Calculations on neutral V(Ru) in ruthenium boride (RuB2) [Pmmn] (Ru-rich environment, 24 atoms per supercell) with PET-MAD-S 1.6 (machine-learned potential) yield an E_f of 4.71 eV. Calculations on Ni(Pd) in intermetallic PdPb2 [I4/mcm] (1 out of 8) with PBE yield a unit-cell parameter a of 6.999 Å, a c lattice constant of 5.908 Å, an average distance from the dopant site to its 10 nearest neighbors of 2.945 Å and a lattice volume change on a per-atom basis of -0.969 %. Calculations on Zn substituting for Ni in L12 Ni3Fe [Pm-3m] (1 in 24) with PBE (remark: doubtful) yield a total magnetization of the cell of 37.09 μB. Calculations on the (0001) intermetallic WMo2 surface [P-3m1] (13.6 Å slab) with r2SCAN yield a DOS within ~0.2 eV of E_F of 0.786 states/eV per atom. Calculations on hafnium tantalum tungsten oxide (HfTa2WO8) [P-1] with optB88-vdW yield a DOS within ~0.4 eV of E_F of 0.518 states/eV per atom. Calculations on Au [Fm-3m] with rSCAN yield a DOS within ~0.2 eV of E_F of 0.261 states/eV per atom and a mean Fermi speed of 14.53 10⁵ m/s. With r2SCAN, we obtain for Mo substituting for Fe in FeNi3B4 [Pm] (1 in 4) (remark: doubtful: it includes the strain energy of another functional's geometry) a ΔE_sub of 0.06 eV. With PBE, we obtain for the (110) surface of titanium niobium germanide (TiNbGe4) [F222] (8.7 Å slab) an electron work function of 4.07 eV. Calculations on Zn(Al) in D019 AlTi3 (1 out of 6) with PBEsol yield a ΔE_sub of 0.76 eV. With MACE-MPA-0 (machine-learned potential), we obtain for Co(Ni) (next to 4 Al and 10 Ni) in intermetallic Ni3Al2 [P4/mmm] (1 out of 24) a ΔE_sub of 0.31 eV. Calculations on the (100) Ga5P4Sb surface [I-4m2] (3.9 Å slab) with SevenNet-0 (machine-learned potential) yield a surface formation energy of 0.47 J m⁻². With r2SCAN+D3(BJ), we obtain for neutral V(Te) in hexagonal CdTe (Te-rich environment, 36 atoms per supercell) (remark: doubtful: it includes the strain energy of another functional's geometry) an E_f of 2.87 eV. Calculations on neutral V(Hg) (site 1 of 2) in cadmium mercury selenide (CdHg2Se3) [P3m1] (24-site supercell) with revPBE yield a largest local magnetic moment (spin contribution) of 0.003 μB. With r2SCAN, we obtain for the (100) surface of Mn2Fe2Co [C2/m] (17.2 Å film) a net magnetic moment μ of 2.21 Bohr magnetons per atom. With PBEsol, we obtain for the (001) intermetallic CoNiAl2 surface [P21] (4.6 Å slab) a surface formation energy of 2.08 J m⁻². With PBE, we obtain for the (010) surface of In3AlGaN2As3 [Cm] (7.8 Å film) an ionization energy of 5.01 eV.